DFT results

Crystal & Space group & Case & Theory & Result \\
\hline
cubic Cu & Fm-3m, #225 & Mn solute substituting for Cu at the edge dislocation with Burgers vector 1/2⟨110⟩, Burgers vector b = 1/2⟨110⟩, ξ = ⟨112⟩, glide on (111), linear defect density of 1 per 8.7 Å & DFT-PBEsol & shortest bond length of Mn at the dislocation core 2.47 Å; Löwdin atomic charge of Mn at the dislocation core 0.25 e; m_Hirshfeld(Mn) at the dislocation core 3.51 μB; separation between the most favourable binding site and the centre of the dislocation core 4.3 Å; excess Voronoi cell volume at its preferred segregation site in the solute-free core 5.9 % \\
cubic As1 Ga1 & F-43m, #216 & Ga-site Mn in the core of the 90° Ga-core Shockley partial, Burgers vector 1/6⟨112⟩, line along ⟨110⟩, glide plane (111), core structure: glide set, with the double-period reconstruction, one defect per 16.0 Å of line & DFT-r2SCAN & distance between Mn and its closest neighboring atom at the core, charge +1 2.52 Å; Löwdin Q(Mn), core site, charge state +1 1.09 e; Hirshfeld magnetic moment of Mn at the dislocation core in charge state +1 4.38 μB; core-centre distance of the minimum-energy site, charge +1 1.0 Å; Voronoi excess volume, before segregation, of its most favourable core site at charge +1 0.2 % \\
cubic Al & Fm-3m, #225 & Mn_Al at the ISF on the (111) plane & DFT-r2SCAN & nearest-neighbour distance of Mn at the site closest to the fault plane 2.793 Å; Mn nearest-neighbour distance far from the fault plane 2.786 Å; relaxation volume Ω_rel in the bulk-like region distant from the fault -3.9 Å³ \\
Ir & Fm-3m & Mn on Ir's site at the 1/2⟨110⟩ 60° dislocation, Burgers vector 1/2⟨110⟩, line along ⟨110⟩, glide plane (111), one defect per 8.1 Å of line & DFT-PBEsol & shortest bond length of Mn at the dislocation core 2.54 Å; Löwdin atomic charge of Mn at the dislocation core 0.39 e; m_Hirshfeld(Mn) at the dislocation core 2.23 μB; separation between the most favourable binding site and the centre of the dislocation core 6.2 Å; excess Voronoi cell volume at its preferred segregation site in the solute-free core -1.8 % \\
hexagonal Co & P6_3/mmc, #194 & Mn substituting for Co at an ⟨a⟩-type edge dislocation on the prismatic plane, slip vector 1/3⟨11-20⟩, slip plane (1-100), dislocation line parallel to [0001], linear defect density 1 per 8.2 Å & RPBE & shortest bond length of Mn at the dislocation core 2.5 Å; Löwdin atomic charge of Mn at the dislocation core 0.33 e; separation between the most favourable binding site and the centre of the dislocation core 1.4 Å; excess Voronoi cell volume at its preferred segregation site in the solute-free core 18.3 % \\